Computed values

formula  space group  functional  result
ZnMo$_2$O$_4$  Fd-3m  r2SCAN  Curie–Weiss θ -1860 K
ordered CaPt$_2$In$_{0.5}$Ga$_{1.5}$  P-4m2  r2SCAN  4s-projected electron count per Ga site in the occupied bands 1.3; centroid of the occupied Ga 4s PDOS (E$_F$ = 0) -6.85 eV; 4p-projected electron count per Ga site in the occupied bands 2.4; centroid of the occupied Ga 4p PDOS (E$_F$ = 0) -3.53 eV